Computed values

Within r2SCAN shifted to the HSE06 gap, CaBiSbO6 (P-31c) is found to have an E_onset (direct absorption, α = 1/μm) of 3.63 eV, a calculated absorption threshold measured from the band-gap energy of 0.36 eV, an E_onset (direct absorption, α = 10/μm) of 4.31 eV, a direct contribution to the absorption coefficient at 589 nm of 0.00 per μm and an ideal PCE at 0.5 μm absorber thickness (direct transitions only) of 0.7 %.
Within r2SCAN+U, Sr3LaTi2O8 (P1) is found to have a total magnetic moment per atom of 0.00 μB per atom.
Ho1 N7 Si4 Sr1 (P63mc) was studied in r2SCAN, where its DOS effective mass md* of the conduction band equals 0.48 m0, its conduction band effective density of states Nc at 300 K equals 8.3e+18 cm⁻³, its gap to the next-higher conduction band equals 0.15 eV, its effective mass of holes equals 1.9 m0, its DOS effective mass m*_DOS (holes) equals 5.1 m0 and its hole effective density of states (Nv) at 300 K equals 2.9e+20 cm⁻³.
Au1 Mn2 Pd2 (C2/m) was studied in r2SCAN, where its max. atomic-sphere spin moment ms equals 4.13 μ_B.
Within r2SCAN, CaRuRhC2 (I-4m2) is found to have a formation enthalpy of 0.07 eV atom⁻¹.
Hg1 O6 Pu1 Rb2 (C2/m) was studied in HSE06, where its calculated Eg equals 0.09 eV.
SrAu4Cd2 (I4/mmm) was studied in r2SCAN, where its formation enthalpy equals -0.51 eV atom⁻¹.
Al1 H6 Mg1 Rb1 (Imma) was studied in HSE06, where its calculated minimum direct band gap equals 4.20 eV and its calculated band gap including spin-orbit coupling equals 4.20 eV.
Within r2SCAN, MgCu5Zn2 (P4/mmm) is found to have a volume-specific absorption cross-section σ_abs/V of a small sphere in H₂O (400–700 nm) of 29 μm²/μm³ and a volume-specific absorption cross-section σ_abs/V of a small sphere in H₂O (700–1350 nm) of 0.63 μm²/μm³.
Within r2SCAN+rVV10, CuSb2Xe2F16 (P21/c) is found to have a V/N of 16.5 Å³ per atom.
Within r2SCAN, Cr1 Ir2 V1 (P4/mmm) is found to have a Cr-site μ_spin magnitude (incl. SOC) of 2.54 μ_B.
Ac1 K1 O3 Pb1 (P21/m) was studied in r2SCAN+SOC, where its spin splitting of the valence band equals 0.00 meV, its coefficient α of the SOC-induced valence-band spin splitting equals 0.00 eV Å, its spin splitting ΔCB equals 0.00 meV and its CB spin-splitting coefficient α equals 0.00 eV Å.